First-principles data

monoclinic HfO2 (P2_1/c), interstitial Ti atom (Ti_i), charge +3, spin 1/2, about C1 symmetry by HSE06 → total net spin on hafnium atoms 0.11 electrons, total net spin on oxygen atoms 0.15 electrons, total net spin on titanium atoms 0.75 electrons